DFT results

When HfTiSe4 (Pc) is calculated with WC, the calculated band gap is 0.00 eV.
When SnCs₄GeI₁₂ (R-3m, rhombohedral) is calculated with r²SCAN, the mean atomic volume is 45.1 Å³ per atom.
When cubic SnMg₂ is calculated with PBE (remark: doubtful), the density of states within about 0.2 eV of the Fermi energy is 0.085 states/eV per atom.
In experiments on SnS2 (P-3m1), the ionisation energy is 6.44 eV (single crystal, 300 K, slight surface contamination, possible band bending, XPS). We ran LDA on a 2D form of 4H-SnS₂ (P6₃mc, hexagonal) (thickness of 2 layers) and found that its IP is 6.87 eV.